First-principles data

bare (110)-oriented molybdenum surface, surface Mo atom (bonded to H and 10 Mo, and to C of the adsorbate; level with the adsorbate-free surface's top heavy atom) beside reacted SiMe3(NMe2) (split into C4H12NSi (on Mo) and CH3 (on Mo)), coverage 0.89 per nm²
functional: r²SCAN on r²SCAN+rVV10 geometries
remark: other products may be lower
ground-state Bader charge of Mo: 0.14 e
atoms-in-molecules (AIM) charge on Mo with the core vacancy present and its charge counted: -0.31 e